DFT results

At the r2SCAN level, Os3RuY2 (P63/mmc, hexagonal) shows a B0 of 212 GPa.
According to Boltzmann equation in PET-MAD, on a structure that the potential relaxed and DFT didn't, Mg2SnSiN4 (I-42m) (temperature: 300) has an orientationally averaged κph at T = 300 K from the BTE with MLIP force constants of 49.82 W/(m K), a lattice thermal conductivity along the most conductive direction at 300 K from the Boltzmann transport equation with a machine-learned potential of 53.59 W/(m K), a lattice thermal conductivity along the least conductive direction at 300 K (BTE, machine-learned potential) of 42.29 W/(m K), a MLIP-based Boltzmann-transport lattice thermal conductivity anisotropy (highest/lowest direction) at 300 K of 1.27, an isotopically pure mean κL at 300 K (MLIP, BTE) of 55.96 W/(m K) and an average phonon linewidth as a percentage of frequency at 300 K from a BTE calculation with a machine learning potential (MLP) of 0.34 %.